clean (110) surface of InP, etch step *InF + HF(g) → *InF-F + H (on 1 P), where F is shared with In (HF splitting its H-F bond; once the site has reacted with 1 HF), 1.47 nm² cell | r2SCAN+rVV10 | d(In–F) of the new bond in the product: 2.32 Å